First-principles data

compound, space group, case, theory, remark, theoretical electronic band gap [eV], expt.
rhombohedral Bi2CdK4, No. 166, -, M06-2X, -, 2.44, -
tetragonal ClO3ScSr2, No. 129, -1.5% uniaxial deformation along [110], r²SCANh, -, 5.38, -
orthorhombic In5O2P3S, No. 25, -, r²SCAN+rVV10, -, 0.00, -
zinc-blende AlP, F-43m, +1.2% uniaxial strain along [111], LC-ωPBE, -, 6.72, unstrained AlP (F-43m): band gap 2.45 eV (300 K)
trigonal CaLaPd2Sb2, No. 164, fixed BaLaPd2Sb2 cell, DFT-PBEsol, -, 0.00, -
rhombohedral Ba2BiO6Os, No. 148, -, DFT-HSE06, not the ground state, 2.19, -
monoclinic cadmium carbodiimide (CdCN2), No. 14, fixed HgCN2 cell, DFT-HSE06, -, 2.92, -
Lu2BiSbO8, C2, -, DFT-HSE06, -, 2.57, -